We ran r2SCAN+rVV10 on Mg at the coincidence interface of Cu(111) with two sheets of 2H-MoS2 (most stable site, solute coverage 1 atom per 1.04 nm², 19:12 coincidence cell, 6.6° rotation, MoS2 strained -0.2% and -0.2%) (remark: an idealized interface, with no sites tried inside the MoS2) and found that its shortest Mg-Cu distance from the solute is 2.57 Å, its shortest Mg-S distance from the solute is 2.71 Å, its Bader charge of the Mg solute is 1.61 e and its Voronoi volume of the Mg solute is 13.5 Å³.